DFT results

When the reaction OMe* + SiMe3(NMe2) → NMe2* + SiMe3(OMe) (SiMe3(NMe2) = (dimethylamino)trimethylsilane) on low-cristobalite SiO2(101) carrying 4.9 surface-bound OCH3 species per nm² (simulation cell cross-section 1.63 nm²) is calculated with HSE06-D3(BJ)//r²SCAN+rVV10 (remark: not checked against measurements), the reaction energy (from the separated reactants to the adsorbed products) is -0.43 eV, the reaction energy (from the separated reactants to the separated products) is 0.00 eV and the desorption energy of the gaseous product is 0.43 eV.